When Ca2FeNb2O8 in C2/c, #15 is calculated with r2SCAN+U, the average Ca Bader charge is 1.58 e, the average Fe Bader charge is 1.53 e, the average Nb Bader charge is 2.81 e and the average O Bader charge is -1.29 e. When Zr4NbZn5 in P4/mmm is calculated with DFT-r2SCAN, the average Zr Bader charge is 1.13 e, the average Nb Bader charge is 0.52 e and the average Zn Bader charge is -1.01 e. When Cs2GdYTe4 in P-3m1, #164 is calculated with r2SCAN+rVV10, the average Cs Bader charge is 0.75 e, the average Gd Bader charge is 1.78 e, the average Y Bader charge is 1.89 e and the average Te Bader charge is -1.29 e. When YbFe4Sb12 skutterudite is calculated with DFT-r2SCAN, the average Yb Bader charge is 1.41 e, the average Fe Bader charge is 0.00 e and the average Sb Bader charge is -0.12 e. When C11H14ClN3O3S in P-1 is calculated with r2SCAN+rVV10, the average C Bader charge is 0.25 e, the average H Bader charge is 0.32 e, the average O Bader charge is -1.24 e, the average N Bader charge is -1.02 e, the average S Bader charge is 0.28 e and the average Cl Bader charge is -0.78 e. When RaSr5O6 in C2/m, #12 is calculated with DFT-r2SCAN, the average Ra Bader charge is 1.48 e, the average Sr Bader charge is 1.54 e and the average O Bader charge is -1.53 e. We ran DFT-r2SCAN on Tb2Au2Sn in P4/mbm, #127 and found that its average Tb Bader charge is 1.65 e, its average Au Bader charge is -1.42 e and its average Sn Bader charge is -0.46 e. When La3Cu4Ga7 in C2/m is calculated with DFT-r2SCAN, the average La Bader charge is 1.42 e, the average Cu Bader charge is -0.39 e and the average Ga Bader charge is -0.38 e.